Simulation summary

1. wurtzite GaN in P63mc, interstitial Ag, charge +1, atom: Ga with 4 N at 1.86 to 2.11 Å, 1 Ag at 2.29 Å and 3 Ga at 2.58 to 2.68 Å, part of the defect: r²SCAN Bader charge of Ga (ground state) 1.54 e, change in the Bader charge of Ga (from the perfect crystal) -0.07 e